Calculations on the Rh$_\text{Co}$ defect in Cr$_2$Co (I4/mmm) (1 out of 9) with PBEsol yield a near-Fermi-level density of states (DOS, window half-width ≈ 0.4 eV) of 0.992 states/eV per atom.
With TASK, we obtain for the (11-20) face of KZnP (P-6m2) (12.1 Å thick layer) an ionization potential of 3.5 eV.
Calculations on the (110) face of Sc$_3$Ir$_2$Ga$_4$ (C2/m) (7.8 Å thick layer) with r²SCAN yield a mean distance to the closest neighbouring atom of 2.567 angstrom, a vertical distance between the film's topmost and bottommost nuclei of 6.684 angstrom and a minimum nearest-neighbour distance of 2.506 angstrom.
Calculations on a neutral Se interstitial in Cd4SSe3 (Amm2) (32-atom cell) with r²SCAN yield a largest atomic shift in the host crystal of 1.135 angstrom.
With HSE06, we obtain for a neutral Zn vacancy in RhPt2Zn4 (I4/mmm) (28-atom cell, from the pure elements) (remark: doubtful: it includes the strain energy of another functional's geometry) a formation energy E$_f$ of 2.0 eV.
With PET-OMAD-S+D3(BJ) (machine-learned potential), we obtain for the (100) face of alpha-cristobalite germania (12.5 Å thick layer) a γ$_{surf}$ of 0.7 J m-2.
With r²SCAN, we obtain for the (11-20) face of KTlAu$_2$Te$_2$ (P-3m1) (4.7 Å thick layer) an ionization potential of 4.1 eV.
With r²SCAN, we obtain for the (0001) face of Pd$_2$Sn$_4$Sb (R-3m) (9.5 Å thick layer) a near-Fermi-level density of states (DOS, window half-width ≈ 0.2 eV) of 0.464 states/eV per atom.
Calculations on MgAl$_2$Nb$_6$C$_3$ (Cm) with PET-OMAD-S (machine-learned potential) yield a formation energy from the elements of -0.5 eV per atom.
Calculations on WZrSe$_3$Te (P-3m1) with rev-vdW-DF2 yield a near-Fermi-level density of states (DOS, window half-width ≈ 0.4 eV) of 0.260 states/eV per atom.
With r²SCAN, we obtain for IrNiRu2Cu2 (C2/m) (remark: doubtful: it includes the strain energy of another functional's geometry) a formation energy from the elements of 0.2 eV per atom.
With r²SCAN, we obtain for the Au$_\text{Zn}$ defect (site 3 of 3) in Sr$_4$PdZn$_3$ (Pmm2) (1 out of 12) a unit-cell edge length a of 4.533 angstrom, a b lattice parameter of 4.549 angstrom, a cell length c of 11.70 angstrom, an average distance from the dopant site to its 2 nearest neighbors of 2.708 angstrom and a ΔV$_{atom}$/V$_{atom}$ of -0.483 %.